| Compound | Symmetry | Functional | Remark | Result |
|---|---|---|---|---|
| barium bismuth antimonide (Ba8Bi5Sb) | I-4 | r2SCAN+rVV10 | - | stiffness coefficient c11 56.9 GPa; stiffness coefficient c12 14.6 GPa; stiffness coefficient c13 14.6 GPa; stiffness coefficient c33 55.6 GPa; stiffness coefficient c44 10.4 GPa; stiffness coefficient c66 11.7 GPa |
| intermetallic La8Mg2Al | C2/m | r2SCAN meta-GGA | - | DOS(E_F) 1.03 per eV per atom |
| LaNiGeSi2 | I4mm | r2SCAN meta-GGA | metallic, and in good metals electrons carry most of the heat | B/G ratio 1.67; longitudinal sound velocity 5.60 km s⁻¹; transverse acoustic velocity 3.23 km s⁻¹; average acoustic velocity 3.58 km s⁻¹; Debye temperature θ_D 410 K; minimum lattice contribution to the thermal conductivity 0.99 W/(m·K) |
| iron nickel indium carbide (FeNi2InC) | P4/mmm | r2SCAN meta-GGA | - | d_NN(Fe–C) 1.93 Å; d_NN(Ni–C) 1.94 Å; d_NN(Ni–In) 2.73 Å |
| GdAuOSe | Cmme | HSE06 hybrid DFT | - | calculated bandgap energy 1.36 eV |
| InI2Br | P1 | r2SCAN+rVV10 | - | density-of-states mass m_d* for holes 3.3 m_e; valence-band effective DOS at 300 K 1.5e+20 per cm³; energy separation between the two highest valence bands 0.02 eV |
| thallium silver fluoride (TlAgF4) | Cmmm | r2SCAN meta-GGA | - | calculated minimum direct band gap 0.21 eV; calculated band gap in the presence of spin-orbit coupling 0.20 eV |
| barium nickel phosphide (Ba2NiP2) | C2/m | r2SCAN+rVV10 | - | K_0 57 GPa |
| plutonium zirconium fluoride (PuZrF7) | P2_1 | r2SCAN meta-GGA | - | μ_Pu 4.38 Bohr magnetons |
| GdCoTeO6 | P-31c | r2SCAN+U | - | gadolinium 5d occupation number per atom 1.0; normalized first moment of the occupied Gd 5d projected density of states about the VBM -3.30 eV; gadolinium 4f occupation number per atom 7.1; normalized first moment of the occupied Gd 4f projected density of states about the VBM -2.73 eV; cobalt 3d occupation number per atom 7.1; normalized first moment of the occupied Co 3d projected density of states about the VBM -1.85 eV |
| bismuth copper neptunium oxide (BiCuNpO6) | P-31c | r2SCAN shifted to the HSE06 gap | - | calculated optical absorption onset relative to E_g 0.02 eV; optical absorption edge at 10 μm⁻¹ (direct transitions only) 1.70 eV; absorption coefficient at 589 nm from direct transitions 26 per μm; ideal PCE at 0.5 μm absorber thickness (direct transitions only) 30.3 % |
| nickel platinum phosphide (NiPtP) | P2_1/m | r2SCAN meta-GGA | - | elastic shear modulus 55.4 GPa; modulus of elasticity in tension 151 GPa; ν 0.36; density 12 g/cm³; bulk modulus of elasticity 159 GPa; A^U 1.9 |
| sodium thallium yttrium oxide (Na3TlY2O6) | C2/m | HSE06 hybrid DFT | - | calculated minimum direct band gap 3.49 eV; calculated band gap in the presence of spin-orbit coupling 3.36 eV; calculated smallest direct gap including spin–orbit coupling (SOC) 3.48 eV |
| barium yttrium fluoride (BaYF6) | P-1 | r2SCAN shifted to the HSE06 gap | - | long-wavelength refractive index 1.67; clamped-ion dielectric permittivity ε(∞) 2.80; RI at 589 nm 1.75; Δn(λ → ∞) 0.469; optical birefringence at 589 nm 0.638; optical absorption edge at 1 μm⁻¹ (direct transitions only) 2.99 eV |
| Sc5Bi4 | I4/m | r2SCAN+rVV10 | - | average atomic basin volume of scandium from Bader analysis 14.4 Å3; average atomic basin volume of bismuth from Bader analysis 48.3 Å3 |
| Pt5AgAs | P4/mmm | r2SCAN meta-GGA | - | K_0 207 GPa |